Computed values

r²SCAN+U gives NaCuMnO4 (P21/m) a volume of 11.4 Å³ per atom.

DFT (r2SCAN) gives LiAlW2O8 (P2) a net moment of 0.00 μB per atom.

DFT-PBE predicts that Cs2TlAlF6 (Fm-3m) has a density of 5.19 g/cm³, an energy above competing phases of -13 meV/atom and a cohesive energy of 4.32 eV/atom.

DFT-PBE predicts that Cs<sub>3</sub>EuI<sub>5</sub> (I4/mcm) has a density of 3.93 g/cm³, an energy above competing phases of 73 meV/atom and a cohesive energy of 2.71 eV/atom. When Cs3EuI5 (phase not stated) is measured, the density is 4.55 g/cm³ (hexagonal).